When C3 Hf3 N1 Nb1 (space group Amm2) (same cell size and shape as Hf3ZrC3N) is calculated with DFT (PBEsol), the DOS within ~0.2 eV of EF is 0.279 states/eV per atom.